formula & system & method & remark & E$_{v}$ vs. top-surface vacuum level [eV] & conduction band edge with respect to the vacuum level above the slab [eV] \\
\hline
PtSSe/PtS$_{2}$ heterobilayer (top/bottom) in AbC/BaC stacking, upper layer S-Pt-Se bottom to top & stacking sequence read from the bottom up, capital letters denote anions, lattice-matched by strain & rev-vdW-DF2 & not checked against measurements & -5.272 & -4.465 \\